First-principles data

| Crystal | Symmetry | Method | Result | expt. |
|---|---|---|---|---|
| ScF3 | P4/mbm | r2SCAN | mass density 2.61 g/cm^3; energy of cohesion 5.92 eV/atom | ScF3 (Pm-3m): density = 2.5 g/cm³, cohesive energy = 5.86 eV per atom (heats of formation) |
| trigonal ZnYLiN₂ | P3m1, trigonal | r2SCAN | mass density 5.42 g/cm^3; energy of cohesion 4.35 eV/atom | - |
| monoclinic Ti₂UTeO₁₀ | C2/c, monoclinic | r2SCAN | mass density 5.84 g/cm^3; E_compound − E_competing phases -37 meV/atom; energy of cohesion 5.91 eV/atom | - |
| orthorhombic GaGeO₄B | Pnma, orthorhombic | r2SCAN | mass density 4.39 g/cm^3; E_compound − E_competing phases 64 meV/atom; energy of cohesion 5.47 eV/atom | - |
| BeMn2Si2O7 | P-421m | r2SCAN | mass density 3.79 g/cm^3; E_compound − E_competing phases 69 meV/atom; energy of cohesion 5.89 eV/atom | - |
| hexagonal AuScGe | P-6m2, hexagonal | r2SCAN | mass density 9.35 g/cm^3; E_compound − E_competing phases 17 meV/atom; energy of cohesion 4.55 eV/atom; density of states at the Fermi level 0.13 per eV per atom | - |
| tetragonal BeP₂ | I4₁/amd, tetragonal | r2SCAN | mass density 2.51 g/cm^3; E_compound − E_competing phases 62 meV/atom; energy of cohesion 3.86 eV/atom | BeP2 (phase not stated): density = 2.49 g/cm³ |
| HfTaH4 | P4/mmm | r2SCAN | mass density 12.38 g/cm^3; E_compound − E_competing phases 33 meV/atom; energy of cohesion 4.26 eV/atom; density of states at the Fermi level 0.31 per eV per atom | - |
| orthorhombic BiLiSeBr₂ | Cmcm, orthorhombic | r2SCAN+D4 | mass density 5.88 g/cm^3; E_compound − E_competing phases 51 meV/atom | - |
| rhombohedral NaSeH | R3m, rhombohedral | r2SCAN+rVV10 | mass density 3.04 g/cm^3; E_compound − E_competing phases -44 meV/atom; energy of cohesion 2.77 eV/atom | - |
| chalcopyrite ZnGeAs2 | I-42d | r2SCAN+rVV10 | mass density 5.37 g/cm^3; E_compound − E_competing phases -65 meV/atom; energy of cohesion 3.18 eV/atom | density = 5.32 g/cm³ (chalcopyrite) |
| La3MoO6(BO3) | P63 | r2SCAN+rVV10 | mass density 6.09 g/cm^3; E_compound − E_competing phases -16 meV/atom; energy of cohesion 6.91 eV/atom | - |
| tetragonal Co₄YP₃ | P4/mmm, tetragonal | r2SCAN | mass density 6.80 g/cm^3; E_compound − E_competing phases 45 meV/atom; energy of cohesion 4.92 eV/atom; density of states at the Fermi level 0.63 per eV per atom | - |
| rhombohedral AgSbTe₂ | R-3m, rhombohedral | r2SCAN+rVV10 | mass density 7.22 g/cm^3; energy of cohesion 2.82 eV/atom; density of states at the Fermi level 0.246 per eV per atom | AgSbTe2 (Fm-3m): density = 7.12 g/cm³ (composition may be Ag19Sb29Te52) |
| RhTh2N2 | I4/mmm | r2SCAN | mass density 11.80 g/cm^3; E_compound − E_competing phases -13 meV/atom; energy of cohesion 6.94 eV/atom; density of states at the Fermi level 0.32 per eV per atom | - |
| cubic AuOsLu₂ | Fm-3m, cubic | PBEsol | mass density 15.90 g/cm^3; density of states at the Fermi level 0.49 per eV per atom | - |
| monoclinic CuHS | P2₁, monoclinic | r2SCAN+D4 | mass density 3.78 g/cm^3; E_compound − E_competing phases 34 meV/atom | - |
| trigonal NaCoC₂O₆ | P-31c, trigonal | r2SCAN | mass density 3.45 g/cm^3; E_compound − E_competing phases -25 meV/atom; energy of cohesion 5.34 eV/atom | - |
| rhombohedral Ta₃Pb₂S₆ | R3m, rhombohedral | LDA | mass density 8.71 g/cm^3; density of states at the Fermi level 0.46 per eV per atom | - |
| rhombohedral Pb₂LiCsTe₃ | R3m, rhombohedral | r2SCAN+rVV10 | mass density 6.27 g/cm^3; E_compound − E_competing phases 21 meV/atom; energy of cohesion 3.11 eV/atom | - |
| orthorhombic ScCa₂LiSe₄ | Cmmm, orthorhombic | r2SCAN+rVV10 | mass density 3.94 g/cm^3; E_compound − E_competing phases 43 meV/atom; energy of cohesion 4.68 eV/atom | - |
| YPtSi | I41md | r2SCAN | mass density 8.62 g/cm^3; E_compound − E_competing phases 13 meV/atom; energy of cohesion 6.10 eV/atom; density of states at the Fermi level 0.52 per eV per atom | - |
| Pb2(CO3)F2 | Cm | r2SCAN+rVV10 | mass density 7.42 g/cm^3; E_compound − E_competing phases 52 meV/atom; energy of cohesion 4.91 eV/atom | - |
| tetragonal Li₂RbAsS₄ | I-42m, tetragonal | r2SCAN | mass density 2.66 g/cm^3; E_compound − E_competing phases 3 meV/atom; energy of cohesion 3.31 eV/atom | - |